Calculated properties

According to r2SCAN, B2 TiNi in Pm-3m has a Drude plasma frequency of 5.87 eV, a square root of the mean-square Fermi velocity of 3.80 ×10⁵ m/s and a product of electrical resistivity ρ and carrier mean free path λ of 5.57 ×10⁻¹⁶ Ω m². According to r2SCAN, orthorhombic Ru₃Cr in Imm2 has a Fermi-level density of states of 0.80 per eV per atom.